Calculated properties

Formula, Symmetry, Theory, Remark, Elastic constant C11 [GPa], Elastic constant C12 [GPa], Elastic constant C13 [GPa], Elastic constant C33 [GPa], Elastic constant C44 [GPa], Elastic constant C66 [GPa]
CaZr4Ir5, P4/mmm, DFT-r2SCAN, elastically unstable, 131, 139, 127, 222, 52.8, 64.1